Relaxed structures from a DFT study of interstitial H in amorphous In-Si oxide (In:Si = 5:1)

They can include metastable forms and reference structures, such as a clean host or a free molecule. Learned potentials proposed many of the starting structures, and made any amorphous part.

A periodic cell (HIn50O95Si10, charge +1), relaxed in HSE06:
156
Lattice="12.6234 0 0 0 12.6234 0 0 0 12.6234" pbc="T T T"
O 0.859 2.932 0.076
Si 11.297 5.008 0.199
O 10.233 6.188 0.199
O 11.916 8.163 0.163
O 8.195 7.821 0.277
O 2.757 4.958 0.743
In 3.541 6.848 0.916
Si 5.324 10.872 0.892
O 5.415 3.677 0.997
O 3.719 10.636 0.956
O 3.625 1.342 1.155
O 6.278 9.621 1.321
In 8.47 9.696 1.339
O 10.682 10.271 1.264
O 5.816 6.263 1.515
O 11.071 1.198 1.565
O 11.615 4.386 1.638
O 0.856 10.319 1.628
In 12.247 12.054 1.63
O 7.741 0.91 1.759
In 8.934 6.497 1.791
In 1.014 4.566 1.905
O 7.839 4.604 1.944
Si 6.225 4.761 1.915
O 5.475 12.037 2.04
In 12.039 8.819 2.124
In 3.951 2.918 2.434
In 3.434 12.37 2.496
O 3.92 7.785 2.697
O 1.42 0.191 2.873
O 10.858 7.158 2.862
In 7.473 2.489 3.003
O 1.308 6.486 2.967
O 8.123 8.024 3.002
In 5.957 8.197 2.98
O 2.061 3.314 3.055
O 8.682 10.887 3.066
O 5.774 4 3.357
In 7.027 11.983 3.367
In 10.713 1.524 3.484
O 11.679 12.118 3.632
H 0.677 6.16 3.653
O 9.284 3.069 3.893
O 3.191 10.835 3.888
O 3.771 1.409 3.993
O 5.868 10.14 3.981
O 12.221 9.547 4.094
O 9.427 5.672 4.341
Si 10.97 6.376 4.285
In 2.864 7.245 4.337
In 1.007 11.203 4.307
In 1.579 1.803 4.425
O 12.102 5.261 4.41
O 6.796 1.114 4.532
In 10.238 10.911 4.485
O 6.372 6.816 4.611
Si 4.477 10.375 4.792
O 12.078 2.259 4.861
O 9.676 0.447 4.966
Si 9.152 4.192 5.064
O 3.692 5.5 5.159
In 8.209 7.613 5.152
O 4.149 8.892 5.403
In 5.835 5.043 5.47
O 10.99 7.388 5.555
O 9.087 9.515 5.622
O 1.015 0.23 5.748
O 7.674 4.061 5.691
In 4.877 1.302 5.767
O 1.787 3.54 5.781
O 4.737 11.632 5.809
O 1.713 7.489 5.964
In 0.043 8.719 5.989
O 4.548 3.41 6.101
In 12.299 4.029 6.147
O 1.589 10.17 6.136
Si 3.156 4.3 6.151
In 11.582 0.716 6.348
O 11.334 11.203 6.314
In 8.203 0.732 6.353
O 10.091 4.078 6.371
O 7.415 11.415 6.517
O 6.905 8.881 6.787
Si 8.081 9.986 6.818
O 8.647 6.757 7.035
O 3.352 0.976 7.206
In 3.149 8.767 7.18
O 6.411 1.089 7.314
In 2.118 11.884 7.282
O 12.323 5.65 7.484
O 12.303 2.408 7.604
O 9.879 0.635 7.666
O 2.976 4.86 7.674
O 6.39 5.428 7.683
In 10.665 6.905 7.748
In 5.551 11.567 7.779
In 8.452 4.701 7.918
O 11.767 8.726 7.954
O 3.611 10.639 8.141
O 8.863 10.056 8.241
In 10.88 10.675 8.227
In 6.725 7.493 8.265
O 4.638 7.379 8.557
O 0.58 11.155 8.621
In 1.286 5.862 8.696
O 2.036 7.884 8.655
In 4.67 5.153 8.91
In 3.466 1.762 9.115
Si 0.218 2.416 9.129
O 8.371 2.996 9.159
O 1.418 1.285 9.307
O 5.075 3.093 9.277
O 9.719 5.84 9.27
In 6.65 1.611 9.366
O 6.046 10.322 9.396
O 4.901 0.276 9.485
In 0.734 9.195 9.498
O 0.77 3.854 9.63
In 9.781 0.83 9.713
O 7.875 12.61 10.048
O 11.725 1.732 10.117
O 10.87 11.632 10.098
O 2.693 5.746 10.242
O 7.336 7.861 10.198
In 3.557 7.687 10.344
In 7.916 10.115 10.27
O 0.15 7.338 10.393
In 0.444 12.219 10.408
O 9.814 8.93 10.522
In 4.334 11.153 10.494
O 2.908 9.609 10.673
O 5.277 5.351 10.907
In 9.255 6.981 11
O 3.229 2.649 11.148
In 8.653 3.498 11.232
O 0.24 10.224 11.267
O 2.494 12.117 11.332
O 6.833 2.216 11.476
In 5.148 3.409 11.549
In 1.872 4.293 11.467
O 7.968 5.355 11.608
O 9.47 1.565 11.703
O 10.748 3.91 11.78
In 10.818 10.116 11.81
In 6.459 6.825 11.911
Si 0.365 7.293 11.986
O 4.653 7.802 12.097
O 5.777 11.518 12.095
O 8.576 10.917 12.176
In 7.722 0.329 12.278
O 0.152 5.666 12.335
O 0.157 0.289 12.373
In 2.158 1.264 12.404
In 11.509 2.034 12.363
O 1.846 7.764 12.502
In 2.005 10.09 12.519

A periodic cell (HIn50O95Si10, charge +1), relaxed in r2SCAN:
156
Lattice="12.6234 0 0 0 12.6234 0 0 0 12.6234" pbc="T T T"
O 11.88 8.139 0.181
Si 11.274 4.898 0.312
O 10.23 6.105 0.253
O 8.214 7.842 0.28
O 2.826 4.778 0.879
O 3.693 10.697 0.93
Si 5.293 10.943 0.863
O 3.478 1.344 1.1
O 5.435 3.671 1.08
In 3.306 6.83 1.172
O 10.621 10.299 1.159
O 6.299 9.723 1.287
In 8.484 9.742 1.291
O 0.9 10.29 1.526
O 5.907 6.297 1.603
O 7.732 0.914 1.718
O 11.067 1.071 1.674
In 12.243 11.969 1.697
O 11.529 4.257 1.775
O 7.89 4.569 1.846
In 8.921 6.504 1.802
Si 6.272 4.782 1.971
O 5.413 12.12 2.01
In 3.595 3.116 2.139
In 11.985 8.943 2.127
In 3.36 12.424 2.484
In 0.738 4.889 2.57
O 1.764 6.636 2.771
O 10.876 7.198 2.83
O 4.032 7.975 2.762
In 7.396 2.507 2.924
In 6.04 8.245 2.924
O 1.28 0.081 2.968
O 1.733 3.196 2.979
O 8.168 8.069 3.01
O 8.643 10.944 3.021
In 6.976 12.022 3.312
In 10.743 1.995 3.377
O 5.93 4.084 3.448
H 1.046 7.791 3.445
O 11.802 10.823 3.504
O 3.705 1.502 3.921
O 9.169 3.195 3.942
O 0.593 8.591 3.889
O 3.248 10.867 3.906
O 5.917 10.187 3.99
Si 10.997 6.458 4.264
In 1.122 10.968 4.323
O 12.137 5.314 4.353
O 9.443 5.758 4.374
In 3.104 7.315 4.439
O 6.806 1.161 4.509
In 1.593 1.75 4.477
In 10.049 11.07 4.533
O 6.348 6.87 4.655
O 9.829 0.587 4.758
Si 4.538 10.417 4.819
O 12.108 2.345 4.853
Si 9.167 4.295 5.145
O 3.759 5.439 5.117
In 8.179 7.647 5.179
In 5.871 5.041 5.477
O 11.051 7.447 5.543
O 4.202 8.991 5.526
O 9.098 9.507 5.626
O 0.93 0.15 5.718
In 4.826 1.341 5.715
O 1.811 3.579 5.744
O 4.781 11.714 5.794
O 7.739 4.133 5.882
In 0.297 8.331 6.075
In 8.198 0.866 6.202
O 4.574 3.407 6.185
In 12.362 4.089 6.179
Si 3.185 4.309 6.171
O 2.066 7.315 6.183
O 1.513 10.056 6.175
In 11.545 0.811 6.333
O 11.181 11.342 6.304
O 10.201 4.176 6.366
O 7.518 11.494 6.401
O 6.875 8.966 6.803
Si 8.085 10.042 6.796
O 3.252 1.01 7.149
O 8.635 6.816 7.083
O 6.388 1.122 7.265
In 2.069 11.85 7.268
O 12.399 5.807 7.395
In 3.322 8.701 7.392
O 9.787 0.938 7.542
O 12.348 2.449 7.59
O 2.959 4.853 7.696
O 6.349 5.516 7.723
In 5.604 11.657 7.748
In 10.633 6.906 7.797
O 11.796 8.673 7.931
In 8.378 4.744 8.007
O 3.619 10.691 8.14
O 8.86 10.103 8.223
In 10.919 10.608 8.174
In 6.699 7.582 8.315
O 0.534 11.102 8.578
O 4.615 7.439 8.687
In 1.254 5.811 8.798
O 2.025 7.826 8.777
In 4.638 5.186 8.944
In 3.429 1.815 9.07
Si 0.18 2.429 9.149
O 8.352 3.017 9.216
O 1.383 1.301 9.347
In 6.612 1.668 9.335
O 5.057 3.135 9.278
O 9.729 5.805 9.311
O 6.05 10.328 9.312
O 4.869 0.318 9.447
In 0.656 9.096 9.507
In 9.702 0.869 9.619
O 0.682 3.875 9.672
O 7.812 0.003 9.961
O 10.806 11.649 10.008
O 11.649 1.703 10.059
In 7.913 10.117 10.224
O 2.68 5.631 10.323
O 7.306 7.911 10.264
In 0.362 12.187 10.346
O 0.024 7.182 10.412
O 9.849 8.893 10.435
In 4.318 11.15 10.405
In 3.479 7.574 10.57
O 2.977 9.569 10.673
O 5.265 5.402 10.934
In 9.255 6.979 11.044
O 3.215 2.653 11.142
O 0.208 10.169 11.202
O 2.431 12.055 11.234
In 8.612 3.495 11.316
O 6.785 2.234 11.489
In 5.106 3.453 11.587
In 1.805 4.254 11.631
O 7.931 5.384 11.594
O 9.414 1.502 11.691
In 10.785 10.15 11.731
O 10.704 3.812 11.892
In 6.406 6.857 12.004
Si 0.279 7.21 12.012
O 8.558 10.928 12.095
O 5.748 11.58 12.054
In 7.641 0.316 12.222
In 2.083 1.187 12.268
In 11.432 1.876 12.348
O 4.552 7.726 12.332
O 0.018 0.112 12.354
O 1.814 7.668 12.384
In 2.012 10.087 12.447
O 0.735 2.74 12.528
O 0.127 5.594 12.492

A periodic cell (HIn50O95Si10, charge +1), relaxed in HSE06:
156
Lattice="12.6234 0 0 0 12.6234 0 0 0 12.6234" pbc="T T T"
O 10.234 6.129 0.249
O 11.898 8.145 0.176
Si 11.284 4.927 0.301
O 8.196 7.846 0.282
O 2.809 4.785 0.86
O 3.683 10.71 0.942
Si 5.279 10.961 0.88
O 3.424 1.34 1.121
O 5.411 3.679 1.091
O 10.603 10.288 1.137
In 3.287 6.827 1.172
O 6.29 9.745 1.299
In 8.469 9.751 1.265
O 0.871 10.305 1.487
O 5.947 6.284 1.608
O 7.715 0.919 1.712
O 11.099 1.097 1.688
In 12.246 11.983 1.687
O 11.565 4.308 1.76
O 7.902 4.55 1.828
In 8.905 6.504 1.785
Si 6.29 4.768 1.97
O 5.394 12.131 2.031
In 3.554 3.131 2.088
In 11.974 8.954 2.111
In 3.355 12.436 2.514
In 0.733 4.903 2.603
O 1.778 6.631 2.784
O 10.868 7.207 2.832
O 4.051 7.931 2.764
In 7.403 2.493 2.941
In 6.043 8.245 2.927
O 1.271 0.084 2.974
O 1.751 3.229 3.013
O 8.155 8.043 3.015
O 8.631 10.93 3.013
In 6.974 12.017 3.295
In 10.72 1.95 3.41
H 1.042 7.809 3.436
O 5.976 4.074 3.45
O 11.79 10.839 3.489
O 9.174 3.19 3.946
O 0.576 8.598 3.859
O 3.235 10.876 3.921
O 3.683 1.483 3.953
O 5.901 10.188 3.987
Si 10.998 6.462 4.26
In 1.1 11.002 4.321
O 12.136 5.319 4.364
O 9.455 5.756 4.377
In 3.115 7.306 4.44
O 6.82 1.133 4.511
In 1.589 1.759 4.483
In 10.04 11.056 4.524
O 6.34 6.872 4.676
O 9.809 0.563 4.766
Si 4.529 10.421 4.822
O 12.098 2.334 4.859
Si 9.176 4.297 5.143
O 3.765 5.439 5.125
In 8.17 7.639 5.179
In 5.876 5.033 5.466
O 11.072 7.45 5.538
O 4.191 8.996 5.526
O 9.073 9.51 5.621
O 0.927 0.166 5.73
In 4.811 1.329 5.73
O 1.811 3.581 5.762
O 4.789 11.707 5.802
O 7.75 4.154 5.881
In 0.301 8.349 6.045
O 1.467 10.081 6.145
In 8.187 0.827 6.218
O 4.574 3.403 6.171
In 12.36 4.083 6.188
Si 3.191 4.308 6.173
O 2.069 7.351 6.175
In 11.541 0.813 6.345
O 11.153 11.358 6.302
O 10.207 4.17 6.361
O 7.506 11.472 6.466
O 6.886 8.941 6.836
Si 8.087 10.02 6.822
O 8.658 6.804 7.06
O 3.256 0.98 7.176
O 6.38 1.114 7.263
In 2.073 11.83 7.256
O 12.406 5.79 7.41
In 3.35 8.682 7.4
O 9.779 0.952 7.541
O 12.353 2.444 7.594
O 2.978 4.869 7.691
O 6.358 5.509 7.731
In 10.647 6.899 7.776
In 5.593 11.651 7.76
O 11.796 8.675 7.914
In 8.388 4.755 7.997
O 3.619 10.668 8.123
O 8.884 10.072 8.234
In 10.927 10.609 8.158
In 6.699 7.551 8.322
O 0.543 11.104 8.575
O 4.621 7.426 8.695
In 1.273 5.819 8.791
O 2.039 7.843 8.786
In 4.648 5.166 8.944
In 3.427 1.783 9.088
Si 0.179 2.435 9.154
O 8.331 3.052 9.213
In 6.614 1.683 9.322
O 5.035 3.112 9.269
O 9.722 5.836 9.294
O 6.07 10.356 9.336
O 1.378 1.309 9.37
O 4.873 0.307 9.454
In 0.644 9.094 9.479
In 9.713 0.861 9.618
O 0.693 3.879 9.659
O 7.819 0.053 9.96
O 10.82 11.642 9.989
O 11.639 1.721 10.054
In 7.92 10.074 10.231
O 2.682 5.637 10.321
O 7.3 7.892 10.26
In 0.367 12.182 10.341
O 0.037 7.209 10.398
In 4.349 11.157 10.432
O 9.831 8.889 10.475
In 3.48 7.578 10.569
O 3.043 9.577 10.715
O 5.296 5.362 10.913
In 9.249 6.973 11.043
O 3.224 2.652 11.158
O 0.22 10.163 11.176
O 2.424 12.061 11.234
In 8.614 3.496 11.304
O 6.79 2.246 11.485
In 5.112 3.44 11.588
In 1.802 4.255 11.617
O 7.95 5.383 11.603
O 9.421 1.514 11.685
In 10.807 10.141 11.724
O 10.692 3.821 11.917
In 6.409 6.822 12.003
Si 0.29 7.224 11.994
O 8.537 10.936 12.077
O 5.736 11.609 12.08
In 7.647 0.328 12.205
O 12.62 0.118 12.338
In 2.076 1.187 12.255
In 11.431 1.89 12.348
O 4.551 7.652 12.327
O 0.124 5.606 12.44
O 1.82 7.675 12.379
In 2.016 10.107 12.437
O 0.738 2.734 12.498

A periodic cell (HIn50O95Si10, charge -1), relaxed in r2SCAN:
156
Lattice="12.6234 0 0 0 12.6234 0 0 0 12.6234" pbc="T T T"
Si 11.271 4.93 0.068
O 10.196 6.105 0.087
O 11.831 8.126 0.064
O 8.232 7.855 0.246
O 2.687 4.817 0.829
O 5.415 3.784 1.005
O 3.63 1.402 1.139
In 3.029 6.885 1.148
O 3.8 10.843 1.051
Si 5.424 10.987 1.075
O 10.756 10.186 1.343
O 6.304 9.648 1.373
In 8.514 9.697 1.401
O 11.069 1.102 1.528
O 11.518 4.251 1.499
O 6.145 6.296 1.61
O 0.944 10.229 1.603
In 12.226 11.927 1.643
O 7.961 0.974 1.695
In 8.934 6.45 1.72
O 7.978 4.48 1.789
Si 6.382 4.743 1.929
In 3.609 3.234 2.073
In 12.299 8.567 2.1
O 1.132 6.902 2.169
In 0.667 4.902 2.333
O 5.617 12.065 2.316
In 3.51 12.468 2.584
O 1.443 0.138 2.846
O 10.858 7.032 2.79
O 3.931 7.568 2.885
In 5.949 8.056 2.913
In 7.367 2.355 2.983
O 1.825 3.401 3.038
O 8.169 7.991 2.988
O 8.672 10.897 3.124
In 10.62 1.511 3.404
O 5.965 4.037 3.389
O 11.699 12.138 3.653
O 9.174 3.016 3.916
O 3.194 10.815 3.943
In 6.962 11.682 3.887
O 3.702 1.531 3.961
O 12.122 9.526 4.061
O 5.781 9.889 4.051
Si 11.007 6.279 4.216
H 1.311 8.15 4.213
In 1.539 1.788 4.332
O 12.168 5.158 4.261
O 9.453 5.596 4.35
In 1.014 11.15 4.32
In 10.312 10.77 4.411
O 6.769 1.094 4.605
In 2.822 7.358 4.634
O 6.38 6.818 4.665
O 12.06 2.257 4.766
Si 4.422 10.272 4.87
O 9.714 0.508 4.994
Si 9.141 4.124 5.092
O 3.614 5.46 5.088
In 8.261 7.532 5.111
In 5.834 5.026 5.428
O 11.098 7.245 5.508
O 4.046 8.881 5.635
O 9.156 9.372 5.639
O 1.052 0.236 5.734
In 4.879 1.323 5.682
O 1.798 3.455 5.801
O 7.694 4.067 5.827
O 4.867 11.579 5.764
In 0.137 8.592 5.928
O 7.58 11.401 6.039
O 4.577 3.406 6.084
In 12.303 3.954 6.13
Si 3.157 4.258 6.114
In 11.573 0.679 6.228
O 1.558 10.141 6.177
O 11.354 11.186 6.223
O 10.138 4.004 6.35
In 8.249 0.757 6.383
O 1.781 7.316 6.598
Si 8.071 10.003 6.694
O 6.841 8.97 6.788
O 8.644 6.763 7.032
O 3.562 0.841 7.252
O 6.453 0.986 7.374
In 2.002 11.928 7.353
O 12.262 2.307 7.543
O 12.294 5.541 7.498
In 3.159 8.812 7.519
O 3.01 4.819 7.633
O 9.917 0.466 7.702
O 6.32 5.533 7.682
In 10.66 6.83 7.745
O 11.634 8.721 7.82
In 5.356 11.727 7.838
In 8.352 4.731 7.93
O 8.756 10.25 8.148
In 10.79 10.793 8.136
In 6.64 7.601 8.292
O 3.509 10.758 8.253
In 1.392 6.04 8.465
O 0.415 11.135 8.588
O 4.553 7.469 8.677
In 4.62 5.22 8.927
Si 0.276 2.3 9.035
O 1.478 1.128 9.081
In 3.477 1.843 9.109
O 8.393 2.973 9.134
O 2.008 8.088 9.079
O 5.119 3.159 9.248
O 9.652 5.803 9.27
In 6.679 1.634 9.413
In 0.327 9.125 9.45
O 6.063 10.456 9.368
O 0.876 3.703 9.515
O 4.915 0.4 9.644
In 9.801 0.814 9.731
O 11.833 1.573 10.068
O 2.642 5.689 10.149
O 10.803 11.569 10.13
O 7.883 12.597 10.108
O 12.414 7.226 10.249
O 7.249 7.956 10.245
In 7.96 10.211 10.236
O 9.824 8.953 10.416
In 0.388 12.176 10.398
In 3.477 7.628 10.626
In 4.508 11.276 10.676
O 5.218 5.449 10.908
In 9.192 7.022 10.96
O 3.386 9.646 11.01
O 3.257 2.661 11.143
In 8.659 3.54 11.236
O 0.267 10.175 11.25
O 2.485 12.109 11.299
In 1.797 4.271 11.432
O 6.857 2.284 11.495
In 5.167 3.488 11.534
O 7.876 5.39 11.53
O 10.77 3.85 11.608
O 9.499 1.57 11.678
Si 0.209 7.234 11.812
In 10.804 10.058 11.859
In 6.384 6.87 12.026
O 1.746 7.711 12.124
O 0.106 5.609 12.216
O 8.652 10.888 12.206
In 7.788 0.344 12.339
O 5.909 11.694 12.3
O 0.135 0.158 12.39
In 2.149 1.215 12.386
In 11.518 1.97 12.352
O 0.819 2.8 12.514
O 4.489 7.586 12.455
In 2.084 10.19 12.493

A periodic cell (HIn50O95Si10, charge -1), relaxed in HSE06:
156
Lattice="12.6234 0 0 0 12.6234 0 0 0 12.6234" pbc="T T T"
Si 11.276 4.954 0.054
O 10.204 6.13 0.071
O 11.845 8.138 0.068
O 8.209 7.858 0.248
O 2.683 4.844 0.767
O 5.411 3.773 1.021
In 3.025 6.895 1.137
O 3.788 10.869 1.07
Si 5.411 11.006 1.109
O 3.559 1.395 1.167
O 10.737 10.197 1.318
O 6.29 9.665 1.393
In 8.492 9.709 1.387
O 11.098 1.14 1.548
O 11.54 4.287 1.483
O 6.114 6.277 1.616
O 0.918 10.244 1.565
In 12.209 11.937 1.643
O 7.938 1.003 1.666
O 7.998 4.525 1.724
In 8.936 6.467 1.7
In 3.535 3.276 1.94
Si 6.408 4.732 1.924
O 1.122 6.905 2.131
In 12.304 8.577 2.092
In 0.643 4.928 2.373
O 5.601 12.067 2.358
In 3.49 12.468 2.617
O 10.857 7.043 2.794
O 1.422 0.129 2.878
O 3.919 7.566 2.879
In 5.941 8.037 2.909
In 7.365 2.316 3.015
O 1.844 3.436 3.035
O 8.15 7.975 2.986
O 8.662 10.879 3.134
In 10.637 1.533 3.42
O 6.069 4.025 3.394
O 11.659 12.129 3.641
O 9.17 3.039 3.896
In 6.948 11.64 3.912
O 3.667 1.464 4.027
O 12.141 9.529 4.049
O 3.186 10.818 3.971
O 5.763 9.865 4.056
Si 11.006 6.288 4.216
H 1.271 7.993 4.22
In 1.551 1.8 4.336
O 12.157 5.158 4.26
In 0.982 11.179 4.339
O 9.459 5.607 4.356
In 10.312 10.744 4.404
O 6.766 1.059 4.621
In 2.854 7.353 4.649
O 6.365 6.813 4.677
O 12.086 2.264 4.764
Si 4.416 10.268 4.88
O 9.723 0.583 5.019
Si 9.154 4.131 5.089
O 3.644 5.46 5.096
In 8.243 7.516 5.104
In 5.857 5.005 5.417
O 11.132 7.245 5.505
O 4.033 8.879 5.645
O 9.159 9.339 5.634
In 4.877 1.297 5.701
O 1.033 0.248 5.755
O 1.812 3.474 5.794
O 7.718 4.081 5.845
O 4.896 11.551 5.785
In 0.168 8.569 5.911
O 7.621 11.373 6.021
O 4.591 3.394 6.067
In 12.315 3.957 6.138
Si 3.18 4.257 6.11
In 11.559 0.699 6.236
O 1.525 10.148 6.153
O 11.311 11.216 6.213
O 10.165 4.002 6.327
In 8.25 0.719 6.4
O 1.82 7.331 6.621
Si 8.091 9.98 6.696
O 6.861 8.955 6.813
O 8.672 6.745 7.002
O 3.58 0.798 7.283
In 1.992 11.908 7.34
O 6.461 0.95 7.388
O 12.272 2.308 7.545
O 12.325 5.556 7.487
In 3.187 8.793 7.538
O 3.034 4.82 7.625
O 9.91 0.483 7.719
O 6.328 5.54 7.697
In 10.677 6.831 7.721
O 11.651 8.722 7.806
In 8.357 4.753 7.933
In 5.317 11.733 7.87
O 8.774 10.245 8.145
In 10.801 10.786 8.122
O 3.49 10.737 8.232
In 6.63 7.591 8.302
In 1.424 6.054 8.444
O 0.413 11.142 8.585
O 4.555 7.464 8.695
In 4.629 5.206 8.931
Si 0.277 2.294 9.038
O 1.482 1.134 9.097
In 3.478 1.813 9.134
O 8.361 3.013 9.135
O 2.016 8.102 9.09
O 5.098 3.137 9.241
O 9.662 5.837 9.247
In 6.681 1.642 9.407
In 0.336 9.132 9.435
O 6.065 10.482 9.392
O 0.87 3.697 9.514
O 4.915 0.393 9.675
In 9.806 0.785 9.745
O 11.832 1.561 10.06
O 2.645 5.693 10.133
O 10.804 11.55 10.114
O 7.881 12.618 10.117
O 12.412 7.264 10.249
O 7.242 7.951 10.238
In 7.96 10.2 10.237
O 9.797 8.956 10.441
In 0.372 12.174 10.395
In 3.466 7.639 10.628
In 4.535 11.281 10.725
O 5.24 5.415 10.896
In 9.185 7.022 10.947
O 3.417 9.655 11.051
O 3.265 2.663 11.163
In 8.657 3.541 11.227
O 0.265 10.178 11.23
O 2.472 12.11 11.297
In 1.786 4.273 11.404
O 6.86 2.294 11.484
In 5.174 3.477 11.533
O 7.891 5.398 11.499
O 10.755 3.854 11.626
O 9.506 1.575 11.668
Si 0.213 7.249 11.804
In 10.81 10.044 11.854
In 6.387 6.844 12.019
O 1.75 7.719 12.116
O 0.102 5.62 12.177
O 8.627 10.893 12.197
In 7.788 0.353 12.333
O 5.897 11.722 12.341
O 0.114 0.159 12.385
In 2.131 1.208 12.366
In 11.515 1.982 12.358
O 4.49 7.541 12.433
O 0.82 2.793 12.481
In 2.076 10.216 12.483

A periodic cell (HIn50O95Si10, charge -1), relaxed in r2SCAN:
156
Lattice="12.6234 0 0 0 12.6234 0 0 0 12.6234" pbc="T T T"
O 10.226 6.16 0.23
O 11.953 8.104 0.167
Si 11.275 4.952 0.267
O 8.222 7.875 0.31
H 4.78 3.537 0.673
In 3.522 6.795 0.939
O 3.712 10.572 0.924
Si 5.292 10.874 0.907
O 7.287 3.526 1.043
O 2.6 4.928 0.98
O 3.519 1.398 1.128
O 5.693 5.88 1.107
O 10.746 10.197 1.297
O 6.315 9.691 1.391
In 8.527 9.756 1.362
O 10.977 1.115 1.563
O 0.92 10.307 1.628
In 12.153 11.949 1.64
O 7.776 0.595 1.715
O 11.623 4.431 1.733
Si 6.575 4.763 1.846
In 9.079 6.717 1.871
O 5.398 12.06 2.047
In 3.619 3.206 2.157
In 12.364 8.623 2.167
In 0.8 5.059 2.513
In 3.41 12.498 2.53
O 7.745 5.42 2.709
O 1.295 7.094 2.699
O 4.094 7.675 2.709
In 7.41 2.29 2.785
O 1.368 0.22 2.858
O 10.926 7.148 2.936
O 5.633 3.926 3
O 1.815 3.403 3.083
O 8.159 8.184 3.123
In 6.025 8.295 3.082
O 8.727 10.904 3.103
In 7.001 11.913 3.365
In 10.657 1.534 3.47
O 11.66 12.133 3.667
O 9.17 3.069 3.78
O 3.182 10.858 3.829
O 3.678 1.53 3.966
O 12.225 9.556 4.085
O 5.853 10.203 4.053
In 2.765 7.404 4.259
In 1.002 11.234 4.281
In 1.533 1.839 4.425
O 12.211 5.249 4.413
Si 11.064 6.377 4.366
O 6.75 1.098 4.471
O 9.557 5.666 4.516
In 10.287 10.791 4.464
O 6.266 6.933 4.744
Si 4.418 10.427 4.802
O 12.015 2.269 4.858
O 3.523 5.487 4.919
O 9.679 0.45 4.994
Si 9.025 4.157 5.007
In 5.708 4.988 4.953
In 8.217 7.521 5.2
O 4.106 8.931 5.378
O 7.508 4.138 5.515
O 11.103 7.399 5.617
In 4.831 1.371 5.714
O 9.082 9.467 5.652
O 0.985 0.254 5.756
O 1.737 3.541 5.845
O 4.648 11.691 5.813
O 4.527 3.513 6.012
O 1.736 7.517 5.999
In 0.072 8.807 6.027
Si 3.101 4.371 6.071
O 1.642 10.211 6.079
In 12.205 3.967 6.177
In 8.181 0.723 6.333
In 11.544 0.655 6.311
O 11.372 11.108 6.29
O 9.907 3.872 6.363
O 7.384 11.393 6.487
O 6.862 8.869 6.815
Si 8.052 9.959 6.813
O 8.694 6.769 7.098
O 3.314 1.033 7.181
In 3.241 8.662 7.236
O 6.383 1.112 7.27
In 2.121 11.888 7.272
O 12.27 5.59 7.481
O 12.197 2.354 7.609
O 2.998 4.994 7.582
O 9.87 0.442 7.684
In 10.692 6.956 7.809
In 5.543 11.559 7.758
O 6.571 5.375 7.95
O 11.772 8.763 7.979
In 8.538 4.635 8.075
O 3.607 10.605 8.131
O 8.833 10.034 8.24
In 10.831 10.726 8.235
In 6.775 7.445 8.293
O 4.642 7.371 8.542
O 0.566 11.124 8.586
In 1.244 5.784 8.714
O 2.029 7.797 8.672
In 4.706 5.112 8.836
In 3.391 1.741 9.123
Si 0.147 2.371 9.126
O 1.329 1.211 9.265
In 6.606 1.587 9.348
O 8.421 2.867 9.281
O 5.024 3.062 9.257
O 9.831 5.812 9.315
O 4.851 0.24 9.447
O 6.029 10.286 9.375
In 0.738 9.153 9.475
O 0.733 3.799 9.599
In 9.691 0.886 9.709
O 7.821 12.529 9.998
O 11.645 1.721 10.123
O 10.829 11.635 10.128
O 7.352 7.888 10.236
O 2.619 5.641 10.292
O 0.059 7.272 10.331
In 7.92 10.077 10.252
In 3.514 7.571 10.393
In 0.37 12.165 10.384
O 9.87 8.882 10.476
In 4.317 11.088 10.453
O 2.889 9.547 10.618
O 5.198 5.359 10.861
In 9.286 6.956 11.029
O 3.123 2.603 11.097
O 0.235 10.158 11.243
O 2.464 12.052 11.289
O 6.671 2.089 11.439
In 5.049 3.399 11.532
O 7.947 5.367 11.495
In 8.457 3.406 11.57
In 1.763 4.246 11.581
O 9.367 1.473 11.758
In 10.827 10.054 11.83
O 10.619 3.823 11.948
In 6.433 6.799 11.892
Si 0.335 7.214 11.919
O 4.633 7.83 12.126
O 8.61 10.857 12.143
O 5.764 11.491 12.093
In 7.637 0.205 12.231
O 0.09 5.593 12.28
O 1.861 7.657 12.342
O 0.065 0.145 12.371
In 2.068 1.177 12.362
In 11.431 1.927 12.356
In 2.007 10.06 12.478
O 0.743 2.768 12.565
